DFT results

With SCAN+rVV10, we obtain for cubic CsNaLaRuO₆ in No. 216 a near-Fermi-level density of states (DOS, window half-width ≈ 0.2 eV) of 0.525 states/eV per atom. Calculations on In3AlP4 in R-3m (+1.5% uniaxial strain along [0001]) with r2SCAN meta-GGA yield a volume per atom of 19.7 Å³ per atom. Calculations on TlHBr2 in I4/mcm (+1.5% shear strain between [110] and [001]) with r2SCAN meta-GGA yield an electron effective mass of 0.31 m_0. With DFT (PBEsol), we obtain for cubic RaSrBiSbO₆ in No. 216 a m_h* (harmonic average over directions) of 0.648 m_0.